Computed values

| Crystal | Space group | Case | Theory | Remark | Result |
|---|---|---|---|---|---|
| Ta–O bond scission in TaO(OH)₂-OTaO(OH)₂, a molecular model of Ta₂O₅, via acidic hydrolysis with H₃O⁺ in water | - | no further explicit waters, etchant at 1 mol/L, hydrolysis | PBE0-D3(BJ)/SMD//B3LYP-D4 | this method missed its lab check; includes the metal's uptake of water; the metal may hold too few waters; with so few waters the separated reactants lie too high, so the etchant seems too reactive; forms with a further bridge, which can be much lower, were left out | Gibbs energy of the reactant complex relative to the separated reactants (25 °C) -65.8 kJ/mol; Gibbs energy of the transition state relative to the separated reactants (Ta-O breaks, 25 °C) -10.0 kJ/mol; Gibbs energy of the product complex relative to the separated reactants (25 °C) -24.3 kJ/mol |
| NbCl₄(NH₃)⁺ formation from gas-phase NbCl₅(NH₃) (e⁻ + NbCl₅(NH₃) → NbCl₄(NH₃)⁺ + Cl + 2e⁻) | - | - | ωB97M-V//ωB97X-D3(BJ) | not checked against measurements | thermochemical threshold energy at 0 K 10.31 eV |
| MgO | Fm-3m | B on Mg's site next to a vacancy of O, in its lowest form at each charge | hybrid DFT (HSE06) | the supercell may bias an open shell's anisotropy; not checked against measurements | transition level above the valence band top at a hydrostatic volume change of -1.5% (+2/+1) 3.821 eV; transition level above the valence band top at a hydrostatic volume change of +1.5% (+2/+1) 3.897 eV; transition level above the valence band top at -2% biaxial strain in the (001) plane in the most favourable orientation (+2/+1) 3.768 eV; transition level above the valence band top at +2% biaxial strain in the (001) plane in the most favourable orientation (+2/+1) 3.960 eV; transition level above the valence band top at -1% strain under uniaxial stress along [110] in the most favourable orientation (+2/+1) 3.806 eV; transition level above the valence band top at +1% strain under uniaxial stress along [110] in the most favourable orientation (+2/+1) 3.840 eV |
| In–As bond cleavage in In(OH)₂(H₂O)-AsH₂ (a cluster model of InAs) by H₂SO₄ in aqueous solution | - | 3 further explicit waters, etchant at 1 mol/L, its parts already together, a path on which the metal first binds the new group | LC-ωPBE-D3(BJ)/SMD//B3LYP-D4 | this method missed its lab check; no saddle was found, so a constrained structure stands in for it; includes the metal's uptake of water; the metal may hold too few waters | Gibbs energy of the fourth transition state relative to the separated reactants (In-As breaks, 25 °C) -18.0 kJ/mol |
| neutral Zn atom interacting with a second neutral Zn atom in vacuum | - | lowest electronic state found, spin-unrestricted | scalar-relativistic CCSD(T) | unlike r2SCAN's | net number of unpaired spins (1.4 Å apart) 0.00 |
| MoSi₂(110) surface step SiH₂F(a) → SiHF(a) + H(a) (tetragonal phase, Mo/Si-terminated) | - | - | harmonic transition-state theory on rev-vdW-DF2 | this method missed its lab check on barriers | log10 of the forward rate constant in s⁻¹ (200 °C) 9.9; log10 of the forward rate constant in s⁻¹ (300 °C) 10.5; log10 of the forward rate constant in s⁻¹ (400 °C) 10.9; log10 of the backward rate constant in s⁻¹ (300 °C, per site at unit coverages) 9.0 |
| 4H-carborundum | P6₃mc | silicon-site copper (Cu_Si), on the hexagonal site of Si, net spin 2 μB at charge +1 and 3 μB at charge 0 | DD-r2SCAN + one-dimensional multiphonon theory with HSE06 coupling | the spin is unsure; such values missed their lab check badly, and real capture can be far faster | direct multiphonon capture cross-section at 300 K (hole capture at charge 0) 1.8e-14 cm² |
| InGaZnO₄ in the amorphous phase | - | O atom (bonded to 1 In, 1 Ga and 2 Zn; 3.43 Å from the defect) at interstitial H (charge +1; as a hydroxyl; nearest metals Ga at 2.6 Å, In at 2.6 Å, Zn at 2.6 Å, Zn at 2.9 Å and Ga at 3.2 Å) | DFT (r2SCAN) | not checked against measurements; a learned potential made the glass; includes a lasting rearrangement of the glass; without the cell's charged background, about 0.2 eV higher per unit of positive charge; with the core hole its sign may differ | initial-state O 1s binding-energy shift (relative to its element's mean in the defect-free film) -0.28 eV; initial-state O 1s binding-energy shift (relative to the same atom without the defect) -0.23 eV |